DFT (PBE) gives Fe2Hf5O13 (space group P2/m, monoclinic) a ΔE_f of -2.88 eV per atom.